Task: estimate the r2SCAN meta-GGA result for Ca2Fe2Si2C (C2/m).
Answer: average Bader volume of Ca 12.9 Å3, average Bader volume of Fe 14.3 Å3, average Bader volume of Si 21.6 Å3 and average Bader volume of C 14.5 Å3

Task: estimate the r2SCAN meta-GGA result for Na3Sb(BO3)(PO4) (P21/m).
Answer: average Bader volume of Na 9.1 Å3, average Bader volume of Sb 18.9 Å3, average Bader volume of B 1.8 Å3, average Bader volume of P 2.9 Å3 and average Bader volume of O 17.2 Å3

Q: What does r2SCAN meta-GGA give for Y4RuIn3 (P4/mmm)?
A: The average Bader volume of Y is 17.3 Å3, the average Bader volume of Ru is 28.6 Å3 and the average Bader volume of In is 33.3 Å3.

Task: estimate the r2SCAN+U result for BiCrUO6 (P-31c).
Answer: average Bader volume of Bi 18.0 Å3, average Bader volume of Cr 7.8 Å3, average Bader volume of U 14.3 Å3 and average Bader volume of O 14.0 Å3

Q: What does r2SCAN meta-GGA give for TiPtIn (P-62m)?
A: The average Bader volume of Ti is 11.2 Å3, the average Bader volume of Pt is 23.7 Å3 and the average Bader volume of In is 17.9 Å3.

Q: What does r2SCAN meta-GGA give for La2PtGa10 (I4/mmm)?
A: The average Bader volume of La is 23.2 Å3, the average Bader volume of Pt is 23.2 Å3 and the average Bader volume of Ga is 18.5 Å3.

Task: estimate the r2SCAN meta-GGA result for La3IrAl3Ge2 (P-62m).
Answer: average Bader volume of La 22.3 Å3, average Bader volume of Ir 36.5 Å3, average Bader volume of Al 13.7 Å3 and average Bader volume of Ge 29.4 Å3

Q: What does r2SCAN meta-GGA give for Sc2PtGa8 (P4/mmm)?
A: The average Bader volume of Sc is 11.3 Å3, the average Bader volume of Pt is 22.5 Å3 and the average Bader volume of Ga is 17.9 Å3.

Q: What does r2SCAN meta-GGA give for V3Mo2Cr (Cmmm)?
A: The average Bader volume of V is 11.1 Å3, the average Bader volume of Mo is 17.9 Å3 and the average Bader volume of Cr is 14.0 Å3.

Q: What does r2SCAN+rVV10 give for KCu2IBrCl (P21/m)?
A: The average Bader volume of K is 21.5 Å3, the average Bader volume of Cu is 13.3 Å3, the average Bader volume of I is 42.4 Å3, the average Bader volume of Br is 35.0 Å3 and the average Bader volume of Cl is 28.8 Å3.

Task: estimate the r2SCAN meta-GGA result for La8Zn2In (C2/m).
Answer: average Bader volume of La 30.7 Å3, average Bader volume of Zn 30.9 Å3 and average Bader volume of In 41.8 Å3

Task: estimate the r2SCAN meta-GGA result for Ca3NiIn3Sn2 (P-62m).
Answer: average Bader volume of Ca 14.8 Å3, average Bader volume of Ni 21.2 Å3, average Bader volume of In 27.3 Å3 and average Bader volume of Sn 37.6 Å3

Q: What does r2SCAN meta-GGA give for CaRuSb2 (P4/nmm)?
A: The average Bader volume of Ca is 14.3 Å3, the average Bader volume of Ru is 20.5 Å3 and the average Bader volume of Sb is 31.4 Å3.

Q: What does r2SCAN meta-GGA give for Fe3RhPt2 (P4/mmm)?
A: The average Bader volume of Fe is 10.0 Å3, the average Bader volume of Rh is 16.0 Å3 and the average Bader volume of Pt is 17.9 Å3.

Task: estimate the r2SCAN meta-GGA result for Ba12Rh2Ag5 (C2/m).
Answer: average Bader volume of Ba 40.2 Å3, average Bader volume of Rh 40.1 Å3 and average Bader volume of Ag 56.2 Å3

Q: What does r2SCAN meta-GGA give for Sc3AlN2 (P63/mmc)?
A: The average Bader volume of Sc is 10.1 Å3, the average Bader volume of Al is 28.4 Å3 and the average Bader volume of N is 14.3 Å3.

Q: What does r2SCAN+U give for rubidium vanadyl phosphate (P212121)?
A: The average Bader volume of Rb is 25.7 Å3, the average Bader volume of V is 8.3 Å3, the average Bader volume of P is 2.9 Å3 and the average Bader volume of O is 17.4 Å3.

Task: estimate the r2SCAN+rVV10 result for Rb2HgTcCl6 (C2/m).
Answer: average Bader volume of Rb 27.3 Å3, average Bader volume of Hg 45.6 Å3, average Bader volume of Tc 12.3 Å3 and average Bader volume of Cl 30.1 Å3

Task: estimate the r2SCAN meta-GGA result for LaMgRhIn3 (Pmma).
Answer: average Bader volume of La 24.5 Å3, average Bader volume of Mg 6.6 Å3, average Bader volume of Rh 25.7 Å3 and average Bader volume of In 26.7 Å3

Task: estimate the r2SCAN meta-GGA result for Ba3Sn9Bi2 (Immm).
Answer: average Bader volume of Ba 29.6 Å3, average Bader volume of Sn 32.7 Å3 and average Bader volume of Bi 38.1 Å3

Q: What does r2SCAN meta-GGA give for Sr2FeScAsO3 (P4/nmm)?
A: The average Bader volume of Sr is 17.3 Å3, the average Bader volume of Fe is 13.6 Å3, the average Bader volume of Sc is 8.6 Å3, the average Bader volume of As is 27.8 Å3 and the average Bader volume of O is 15.4 Å3.

Task: estimate the r2SCAN meta-GGA result for Y3AuGa3Ge2 (P-62m).
Answer: average Bader volume of Y 16.2 Å3, average Bader volume of Au 24.8 Å3, average Bader volume of Ga 19.1 Å3 and average Bader volume of Ge 26.5 Å3

Q: What does r2SCAN meta-GGA give for BaIr2Ga2 (Fddd)?
A: The average Bader volume of Ba is 25.4 Å3, the average Bader volume of Ir is 25.1 Å3 and the average Bader volume of Ga is 16.1 Å3.

Task: estimate the r2SCAN meta-GGA result for LaY2AlC (P4/mmm).
Answer: average Bader volume of La 24.3 Å3, average Bader volume of Y 18.4 Å3, average Bader volume of Al 45.4 Å3 and average Bader volume of C 19.3 Å3